Calculated properties

According to transition-state theory on r2SCAN+rVV10 (no better than guessing on published processes), the initial uptake of tricarbonyl(trimethylenemethane)ruthenium after the inhibitor butanal (100 Pa; a layer with a one-molecule gap in each cell wherever it stays) on bare Ru(0001) versus methylated amorphous SiO2 (a model of SiOCH), with 2.8 Si-CH3 and 1.4 OH per nm² (precursor at 10 Pa) (remark: this method missed its lab check on sticking probabilities; first steps on ideal surfaces, not a film's selectivity; one patch of a glass that a learned potential made; the slab may have a lower form; this approach missed its lab check on selectivity; uptake on Ru(0001) is rough; uptake on SiOCH may be too low) has a log10 of the uptake rate ratio of Ru(0001) to SiOCH at 150 °C of 10.7.